DFT results

When Sn8Si7C in R3m is calculated with DFT-r2SCAN, the lattice parameter a is 4.168 angstrom, the length of lattice vector c is 82.36 angstrom, the crystallographic density D_x is 4.656 g/cc and the mean nearest-neighbour distance is 2.481 angstrom. When Cd3SSeTe in Imm2 is calculated with mTASK, the electron band mass is 0.16 m_0.